Calculated properties

Sm2CrMoO8 in I-4m2 / HSE12s (remark: doubtful: it includes the strain energy of another functional's geometry) / energy of mixing from SmCrO4 and SmMoO4 in the I41/amd structure 64.29 meV/atom
Hf2NiCu3Al2 in P3m1, Sc_Hf (14-fold site), substitution level 1/8 / r²SCAN+SOC / density of states within about 0.4 eV of the Fermi level 0.410 states/eV per atom
SnGe2SiSe8 in P-4, neutral V_Si, pure-element reservoirs, 48-atom supercell / hybrid DFT (HSE06) / defect formation energy 3.97 eV
Hf2MnRh in P4/mmm / DFT (r2SCAN) / density of states within about 0.4 eV of the Fermi level 0.346 states/eV per atom
LaIr2GaGe in P4/nmm, (100) surface, 12.6 Å thick layer / r²SCAN+D3(BJ) (remark: doubtful: it includes the strain energy of another functional's geometry) / surface energy 1.72 J/m2
InAl2NP2 in I-4m2, (100) surface, 5.6 Å film / DFT-PBEsol / surface energy 0.95 J/m2
Y2LuScO6 in P-6m2 / DFT (r2SCAN) / lattice constant a 3.612 Å / lattice constant c 12.45 Å
KSn2Se4 in P1 / hybrid DFT (HSE06) / theoretical widest gap near the Fermi level 2.027 eV / theoretical gap between filled and empty levels 2.027 eV
In2Al3PAs4 in I-4m2, Si substituting for As (site 1 of 2), 1 in 12 / DFT (r2SCAN) / lattice constant a 4.080 Å / lattice constant c 29.35 Å / mean distance from the doped site to its 4 nearest neighbours 2.505 Å / change in volume per atom 0.053 %
Zn3Se2Te in Cc, (010) surface, 18.4 Å thick layer / hybrid DFT (HSE06) / surface energy 0.30 J/m2
NbW2CrN2 in P4mm / SCAN+rVV10 / net moment 0.27 μB/atom
HfTiSnS6 in Cm, free-standing 2D crystal, 2-layer / rVV10 / hole mass (harmonic mean over directions) 0.446 m_e
TaNb2 in Cmmm / PET-MAD-S 1.6 (machine-learned potential) / volume 18.2 Å³/atom
Ir5CoAl4, film with its surfaces parallel to the (110) planes, roughly 8 Å in thickness, outermost Co sites occupied by Cu / HISS / density of states within about 0.2 eV of the Fermi level 0.288 states/eV per atom / spin polarisation near the Fermi level 14.47 % / largest spin moment on one atom 2.524 μB
La6InPb2 in P-62m / DFT-PBEsol / theoretical band gap 0.00 eV
Bi5SbSe2Te7 in Cm / r²SCAN+D3(BJ) / hole mass (harmonic mean over directions) 0.184 m_e
Sc3Zn2In in P4/mmm / r²SCAN+SOC / volume 19.7 Å³/atom
Rb2InBiI6 in Fm-3m / DFT-PBEsol / highest zone-centre vibration of the computed cell 114.2 cm⁻¹ / hole mass (harmonic mean over directions) 0.048 m_e
InGa5Sb3As3 in Pmm2 / PET-MAD-S 1.6 (machine-learned potential) / energy of formation -0.30 eV/atom
Pb2GeBr6 in P-31m / HSE03 / theoretical band gap 2.78 eV
ZrPd2Au in I4/mmm / DFT-PBEsol / bulk modulus 189 GPa
CaAg2GeS2Se2 in C2 / TM / theoretical band gap 0.40 eV
Ba3Nb2O7 in I4/mmm, Fe_Nb, substitution level 1/4 / r²SCAN+rVV10 / density of states within about 0.4 eV of the Fermi level 0.188 states/eV per atom / spin polarisation near the Fermi level -44.09 % / net spin moment of the cell 3.723 μB / largest spin moment on one atom 3.653 μB
MgZr in P4/nmm / DFT (r2SCAN) / theoretical band gap 0.00 eV